DFT results

Formula  Symmetry  Case  Method  Remark  Result
Cl/Si(100)-(2×1) at one Cl per dimer atom  -  inhibitor layer of aniline (bound by aniline + Cl* → C6H6N* + HCl), in-plane cell area 1.18 nm², areal density of 0.8 molecules/nm²  r2SCAN+rVV10  this layer may not form  mean N-Si bond length to the surface 1.72 Å; mean Bader charge summed over the atoms of a molecule's largest adsorbed fragment -0.76 e; Δμz of the cell relative to the uninhibited surface, with z along the outward normal and positive meaning positive end outward 0.19 e Å
Pd  #225  (111) lamella of four hexagonal-stacked layers, both boundaries taken together  PBEsol on r2SCAN geometries  not checked against measurements  planar fault energy 355 mJ/m²
a 5-atom Ru cluster on hydroxylated α-Al2O3(0001), with 15.3 bridging OH per nm²  -  lowest heaped or upright form  r2SCAN+rVV10  the program warned about an electronic state  shortest Ru-Ru internuclear distance in the cluster 2.26 Å; nearest-neighbour distance to surface H 2.13 Å; net Bader charge of the cluster 0.01 e; net spin magnetization of the cluster by Hirshfeld partitioning 2.2 μ_B; cluster–substrate binding energy excluding the relaxation of the detached cluster (positive = bound) 2.59 eV
single Ti atom on freestanding 1H-TaS2 monolayer with one S vacancy in the top S layer  -  -  RPBE on rev-vdW-DF2 geometries  not checked against measurements  Ea for penetration of the sheet from above, from the landing site 2.22 eV; permeation barrier through the sheet from the lower side, relative to the adsorption site where the atom lands 2.22 eV
gas-phase ion-pair formation e⁻ + Al(dmae) → Al⁺ + dmae⁻ + e⁻  -  dmae: 2-dimethylaminoethoxo  PBE0-D3(BJ)//ωB97X-D3(BJ)  not checked against measurements  thermochemical threshold at 0 K 9.53 eV
amorphous SiO2 with 4.1 OH/nm²  -  reaction OH* + MeSH → SMe* + H2O (MeSH = methanethiol), in-plane cell area 1.45 nm²  HSE06-D3(BJ)//r2SCAN+rVV10  not checked against measurements; one patch of a glass that a learned potential made; the reference surface relaxed to a lower form; the slab has a lower form  final-state energy with products adsorbed, relative to reactants at infinite separation 0.27 eV; reaction energy from the separated reactants to the separated products 0.65 eV; byproduct desorption energy, E_des 0.38 eV
perovskite CaHfO3  -  (110) film at +2% biaxial strain, space group Pnma, pseudocubic axes a ≤ b  r2SCAN+rVV10  this method missed its lab check; r2SCAN+rVV10 missed a lab check of how strain shifts anatase's soft mode  frequency of the a-polarised soft phonon 184 cm^-1; soft-mode frequency along the b axis 184 cm^-1; frequency of the c-polarised soft phonon 88 cm^-1; Δε_soft/ε_ion along a 0.16; soft-mode fraction of the ionic dielectric constant along b 0.16; soft-mode fraction of the ionic dielectric tensor component ε_ion,cc 0.33
amorphous phase of In-Ga-Zn-O with 2:1:1 cation stoichiometry  -  Zn atom (bonded to 4 O; 3.19 Å from the defect) at an O vacancy holding one H (charge +1; as H on metal; the missing O was bonded to 2 Ga and 1 Zn; nearest metals Ga at 1.9 Å, Zn at 1.9 Å, Ga at 2.4 Å, Ga at 2.4 Å and Ga at 3.4 Å)  r2SCAN  not checked against measurements; a learned potential made the glass; without the cell's charged background, about 0.2 eV higher per unit of positive charge; with the core hole its sign may differ  initial-state chemical shift of the Zn 1s binding energy from its mean in the defect-free film 0.25 eV; Zn 1s binding energy shift without final-state effects, relative to the same atom in the absence of the defect 0.06 eV
Al(CH3)3 on F-precovered Mo(110) (10.7 F/nm²)  -  slab cell with a surface area of 1.12 nm²  rev-vdW-DF2  the layer rearranges into a higher form than its reference, and a lower one may exist; the layer has a lower arrangement that the search missed  adsorption-induced work function change -0.30 eV; largest harmonic frequency of the adsorbed species 3048 cm^-1
Zn_Al defect in the topmost plane of the Al-terminated (110) surface of Al3Ta  -  -  rev-vdW-DF2  this method missed its lab check on pure metals  Zn_Al defect formation energy with chemical potentials from solid Zn and solid Al 0.17 eV; E_seg (vs. equivalent site 5.3 Å deep, negative when this site is preferred) -0.24 eV
surface step cyclo[CH2CH2CH2CH2CH2CH]* → cyclo[CH2CH2CH2CH2CHCH]* + H* on the Ru/Si-terminated CsCl-type RuSi(110) surface  -  -  r2SCAN+rVV10//rev-vdW-DF2  the same calculation in rev-vdW-DF2 missed its lab check  activation energy from the adsorbed reactant 0.89 eV
hydroxylated monoclinic ZrO2(-111), with 4.5 bridging OH per nm²  -  surface O atom (bonded to 3 Zr, and to Hf of the adsorbate; 1.1 Å below the adsorbate-free surface's top heavy atom) beside the adsorbed product of the step O-H* + HfCl4 → O-HfCl3* + HCl, coverage 0.75 per nm²  r2SCAN+rVV10  the product may have lower forms  min. O-Zr bond distance 2.16 Å; d_max(O–Zr) 2.34 Å; oxygen–hafnium bond distance to the adsorbate 2.13 Å